At the optPBE-vdW level, a Ga2RuY6(10-10) slab [P-62m] (slab thickness = 6.7 Å) (remark: doubtful: it includes the strain energy of another functional's geometry) shows a surface energy γ of 1.1 J m-2. According to r²SCAN+D3(BJ), V2Nb2S5Te3 [Pm] has a mean atomic volume of 22 A^3/atom. At the r2SCAN meta-GGA level, a CuCo2Ru(100) slab [I-4m2] (slab thickness = 7.0 Å) shows a N(E) within ~0.2 eV of EF of 0.534 states/eV per atom, a spin polarization near the Fermi level of -30.56 % and a maximum spin magnetic moment on a single atom of 2.164 μB. At the DFT (PBEsol) level, Pb4SnTe5 [Immm] shows a lowest zone-center optical phonon frequency (negative if imaginary) of 27.83 cm⁻¹. At the SevenNet-0 (machine-learned potential) level, Sn replacing Si (4-fold site) in PdCoGe2Si2 [R3m] (on 1 of 8 sublattice sites) shows an energy of substitution of 0.1 eV. At the DFT-LDA level, Hg replacing Mg in Zn2CdMgSe4 [Pmm2] (on 1 of 4 sublattice sites) shows a theoretical widest band gap in the vicinity of the Fermi level of 0.816 eV and a theoretical E_LUMO − E_HOMO of 0.816 eV. According to DFT (PBEsol), Ga6Ni5 [Immm] has a N(E) within ~0.4 eV of EF of 0.419 states/eV per atom, an arithmetic mean of the Voigt and Reuss shear moduli of 59.06 GPa, a Hill-averaged Young's modulus of 157.6 GPa, a Poisson's ratio νH in the Hill approximation of 0.334, an aggregate compressional wave velocity VP of 5.258 km s⁻¹ and a vt (polycrystal) of 2.625 km s⁻¹. According to HSE12, an isolated sheet of SnHfS4 [P21/m] (2-layer slab) has a theoretical minimum direct energy gap of 2.800 eV. At the DFT (PBEsol) level, Ru replacing In in wurtzite indium phosphide [P63mc] (on 1 of 24 sublattice sites) shows an energy of substitution of 1.6 eV. According to r2SCAN meta-GGA, a neutral Sc vacancy (next to 3 As and 3 Te) in Sc8As3Te4S [R-3m] (32-atom supercell) has an average outward displacement of the defect's nearest neighbors of -0.017 Å and a maximum host-atom displacement of 0.107 Å. According to r2SCAN meta-GGA, Sn3SiGe [Imma] has an average distance from Ge to its 4 nearest neighbors of 2.590 Å. At the PET-MAD-S 1.6 (machine-learned potential) level, Ga2Sr2Ge [C2/m] shows a mean atomic volume of 27 A^3/atom. At the HSE06 hybrid DFT level, Sb replacing P in Al4PAs3 [I-42m] (on 1 of 5 sublattice sites) shows a theoretical widest band gap in the vicinity of the Fermi level of 1.968 eV and a theoretical E_LUMO − E_HOMO of 1.968 eV. At the r2SCAN meta-GGA level, a neutral H interstitial in SrCu2GeS4 [P3221] (24-atom cell) shows a total spin magnetic moment of the cell of 0.934 μB and a maximum spin magnetic moment on a single atom of 0.179 μB. According to HSE06 hybrid DFT, a neutral Br self-interstitial in TlYGeBr6 [P312] (27-atom supercell, referenced to the pure elements) has an E_f of 0.6 eV. According to HSE06 hybrid DFT, a BiCo2O6(11-20) slab [P-31m] (slab thickness = 9.7 Å) has an E_vac − E_VBM of 7.1 eV.